Computed values

Formula  Space group  Theory  Alloy formation enthalpy from the P2/m parent compounds K4HClBr2 and Rb4HClBr2 [meV atom⁻¹]
Rb2K2HClBr2  P2/m, monoclinic  DFT (r2SCAN)  10.63